Simulation summary

Calculations on gaseous CCl with PBE0-D3(BJ) yield a d_C-Cl (central atom-ligand bond) of 1.644 angstrom, an IAO atomic charge at the C center of -0.22 e and a q(C) of the central atom from Bader analysis of 0.16 e.

Calculations on the transition state of the gas-phase reaction SiCl(CH3)3 + Si(OCH3)(OSiH3)3 → Si(CH3)3(OSi(OSiH3)3) + CH3Cl (singlet path, step 2 of 2; second reactant: a molecular model of a methoxy group; surface modeled: silica) with ωB97X-D3(BJ) yield a C–Cl separation for the bond created by the reaction of 2.54 angstrom and a C–Cl Mayer BO (bond made in the reaction) of 0.45.

Calculations on the reactant complex of the gas-phase reaction HfCl4 + Si(OCH3)(OSiH3)3 → Hf(OSi(OSiH3)3)Cl3 + CH3Cl (singlet; second reactant: a molecular model of a methoxy group; surface modeled: silica) with ωB97X-D3(BJ) yield a C–Cl separation for the bond created by the reaction of 3.43 angstrom and a C–Cl Mayer BO (bond made in the reaction) of 0.00.

With ωB97X-D3(BJ), we obtain for gaseous CCl2Br⁺ (singlet, cation of: bromodichloromethyl radical) a centre-to-ligand C–Cl distance of 1.640 angstrom, a C–Br distance of 1.801 angstrom, a Br–C–Cl angle of 120 deg and a Cl-C-Cl bond angle of 120 deg.

With ωB97X-D3(BJ), we obtain for gaseous CClBr2I⁺ (doublet, rearranged, cation of: dibromochloroiodomethane) (remark: the ion is at best metastable) a C–Cl distance of 1.710 angstrom, a minimum C-Br distance of 1.881 angstrom and a C–I distance of 2.152 angstrom.

Calculations on gaseous CClI (name: chloroiodomethylene) with ωB97X-D3(BJ) yield a C–Cl distance of 1.690 angstrom, a C–I distance of 2.085 angstrom and a Cl–C–I angle of 110 deg.

With ωB97X-D3(BJ), we obtain for gaseous CCl2BrI (name: bromodichloroiodomethane) a centre-to-ligand C–Cl distance of 1.756 angstrom, a C–Br distance of 1.927 angstrom, a C–I distance of 2.129 angstrom, a Br–C–Cl angle of 109 deg, a Br–C–I angle of 109 deg and a Cl-C-Cl bond angle of 110 deg.

With ωB97X-D3(BJ), we obtain for the transition state (WCl$_{5}$ + Si(OCH$_{3}$)(OSiH$_{3}$)$_{3}$ → W(OSi(OSiH$_{3}$)$_{3}$)Cl$_{4}$ + CH$_{3}$Cl, gas phase) (doublet path, step 1 of 2; second reactant: a molecular model of a methoxy group; surface modeled: silica) a C–Cl separation for the bond created by the reaction of 3.47 angstrom and a C–Cl Mayer BO (bond made in the reaction) of 0.00.

With ωB97X-D3(BJ), we obtain for gaseous CClBr⁺ (doublet, cation of: bromochloromethylene) a C–Cl distance of 1.581 angstrom, a C–Br distance of 1.740 angstrom and a Br–C–Cl angle of 136 deg.